{"formula": "Co1 Fe1 Ir1 Ni1", "sg": "Pmmm", "xc": "r2SCAN", "net moment [μB/atom]": 1.6}